Calculated properties

| Crystal | Space group | Theory | Remark | Enthalpy of formation [eV per atom] |
|---|---|---|---|---|
| LuSbI6 | C2, No. 5 | DFT-LDA | doubtful: it includes the strain energy of another functional's geometry | -1.2 |
| Cd3ZnS3Se | R3m, No. 160 | PET-OMat-S (machine-learned potential) | - | -0.7 |